Simulation summary

A15 V3Pd (Pm-3n, #223), point defect Ir_{V}, substitution level 1/24
functional: HSEsol
density of states within about 0.4 eV of the Fermi level: 0.794 states/eV per atom

BaSc2S3 (P-3m1, #164), point defect In_{Sc}, substitution level 1/8
functional: HSE06 hybrid DFT
density of states within about 0.4 eV of the Fermi level: 0.343 states/eV per atom